- pristine (101) facet of anatase TiO2, surface Ti atom (bonded to 5 O, and to O of the adsorbate; 0.9 Å below the adsorbate-free surface's top heavy atom; one of 2 alike) beside intact adsorbed acetylacetone (enol), coverage 0.86 per nm²: r2SCAN on r2SCAN+rVV10 geometries atoms-in-molecules (AIM) charge on Ti in the ground state 2.27 e, max–min spread in initial-state Ti 2p3/2 chemical shifts among like atoms 0.25 eV